optB88-vdW//rev-vdW-DF2 run on reaction Mo((CH3)3CN)2(N(CH3)2)* → Mo((CH3)3CN)2* + N(CH3)2* on Mo/Si-terminated tetragonal MoSi2(110) (remark: the same calculation in rev-vdW-DF2 missed its lab check) finished: transition-state energy relative to the adsorbed reactant = 0.42 eV
r2SCAN+rVV10 on rev-vdW-DF2 geometries run on adsorbate-free β-phase Ga2O3(010), ordered monolayer of the carboxylic acid C19H38O2 (R-COOH → RCOO* + H*, R = octadecyl, H* on a surface anion) (remark: not checked against measurements; the uncoated surface has a lower, rebuilt form; a small difference, which magnifies errors) finished: reaction energy ΔE_r per molecule inserted into the monolayer (from 1.46 to 2.91 molecules/nm², negative if downhill) = -3.7 eV, reaction energy ΔE_r per molecule inserted into the monolayer (from 2.91 to 4.37 molecules/nm², negative if downhill) = -3.6 eV
GGA-PBEsol run on adsorbate-free Ru(0001), band of the up-and-down vibration of H bonded to three Ru (mixed with the in-plane vibration of H bonded to three Ru; one mode per cell) at the reacting site after the step C5H5* → C5H4* + H* (earlier: Cp is adsorbed alone), lateral cell size 1.0 nm² (remark: not checked against measurements; the product may have lower forms) finished: integrated IR absorption intensity per cell, polarised along the surface normal = 0.0 km/mol
r²SCAN run on monoclinic (P21/c) Hf0.5Zr0.5O2 with Ba on 6.25% of the cation sites and W on 6.25% of the cation sites, stress-free, one quasi-random Hf14Zr14Ba2W2O64 cell (remark: not checked against measurements) finished: mean electronic dielectric constant = 4.72
r2SCAN+rVV10 run on hydroxylated α-cristobalite SiO2(101) (single silanols, 4.9 OH/nm²), reaction O-GaMe2* + MeNH2 → O-GaMe(NHMe)* + CH4 (co-reactant's ligand exchange; following O-H* + GaMe3 → O-GaMe2* + CH4; the grafted Ga is bonded to one O and one OH of the surface), periodic cell with a 1.63 nm² cross section finished: imaginary wavenumber of the transition state (lower limit) = 699 cm-1
rev-vdW-DF2 run on TaI5 on Si-terminated TaSi2(10-12) with 7.9 Cl atoms per nm² preadsorbed, simulation cell of 1.53 nm² in the surface plane (remark: this method missed its lab check on clean surfaces; the surface itself rearranges; the layer rearranges into a lower form than its reference; an adsorbed state may be short-lived; may include a further rebuilding of the surface; the clean surface was searched harder than the layer; it binds differently on the clean surface) finished: change in adsorbate binding energy from the clean surface (positive = weakened, negative = strengthened) = 2.27 eV
r2SCAN+rVV10 run on a shorted capacitor of polar (Pca21) ZrO2 (111) between Co(0001) electrodes, 6 cation planes thick, hcp Co strained to fit the film, abrupt single-domain model, polarization counted from cubic fluorite, at the interface that the polarization points toward (remark: not checked against measurements; an electrode reconstructed) finished: interfacial separation (outermost film cations to first electrode plane) = 2.64 Å, corrugation of the electrode plane nearest the film = 0.29 Å, Bader charge summed over the near half of the electrode, per interface area = -0.15 e/nm², mean magnetic moment in the electrode's first plane = 1.79 μB, mean Bader charge on the outermost oxygen atoms of the film = -1.31 e, greatest out-of-plane protrusion of the film's O atoms past its interfacial cation layer = 1.02 Å
GGA-PBEsol run on B diffusion along the Σ19 (116)[1-10] symmetric tilt grain boundary in bcc W (remark: the same calculation in r2SCAN missed its lab check; may depend on the cell's width) finished: E_a along [33-1], with any defect formation energy included = 3.68 eV, change in diffusion activation energy from bulk to boundary (direction of lowest activation energy) = -0.09 eV, Q_gb,min − Q_bulk + E_seg = -4.13 eV
r2SCAN+rVV10 run on rutile-based superlattice of TiO2 and SnO2 layered parallel to the (101) plane, unstressed stack of alternating 3- and 1-cation-plane slabs, Pc (remark: not checked against measurements; the rutile cell can't hold a distortion that may lower it) finished: proportion of the valence band edge derived from oxygen states = 0.98, CBM Ti fraction = 0.96
r2SCAN+rVV10 run on a free-standing (101) film of 4 cation layers cut from polar orthorhombic (Pca21) ZrO2, polar axis c, with 1 × (OH⁻ added on the positive face and H⁺ added on the negative face) per 37 Å² cell (remark: not checked against measurements; the bare film is only metastable) finished: reaction energy relative to the bare film per pair of charges added to the surfaces, with uptake of H2O (negative if favorable) = -2.761 eV
r²SCAN run on zinc-blende GaAs, point defect Ga_As, most stable geometry for each charge state finished: V_rel (q = -2, E_F = VBM) = 5.7 Å³, relaxation volume in charge state -2 with the Fermi level at the conduction band minimum = -29.8 Å³, dE_f/dε_∥ ((001) biaxial strain, tension positive, charge state -2, E_F = E_VBM) = -30 meV/%, formation energy change per unit tensile strain under [110] uniaxial stress, q = -2, E_F at the valence band maximum = -15 meV/%
DD-r2SCAN run on ordered Hf0.5Zr0.5O2 (Pc), point defect N_O, at an O site coordinated by 2 Hf and 2 Zr (mean distance 2.19 Å), magnetic moment 1 μB in charge state +4 and 0 μB in charge state +3 (remark: it has rearranged away from the named sites; one charge is never the lowest (negative U); such values missed their lab check) finished: E_rel (q = +4, from the q = +3 geometry) = 1.42 eV, S_HR in charge state +4, from the geometry of charge state +3 = 39, effective phonon energy ħΩ in charge state +4, along the +4/+3 configuration coordinate = 32 meV, E_rel (q = +3, from the q = +4 geometry) = 1.53 eV, S_HR in charge state +3, from the geometry of charge state +4 = 40, effective phonon energy ħΩ in charge state +3, along the +4/+3 configuration coordinate = 34 meV